Task: estimate the r2SCAN+rVV10 with HSE06 band edges result for Ge_Te in α-GeTe (remark: further charges may be stable).
Answer: E(−1/0) - E_VBM 0.00 eV, E_CBM - E(−1/0) 0.72 eV, E(−2/−1) - E_VBM 0.00 eV and E_CBM - E(−2/−1) 0.72 eV

Task: estimate the DFT-HSE06 result for the Zr_Al-V_N associate in w-AlN.
Answer: E(−1/0) - E_VBM 4.21 eV, E_CBM - E(−1/0) 1.39 eV, E(−2/−1) - E_VBM 4.84 eV and E_CBM - E(−2/−1) 0.76 eV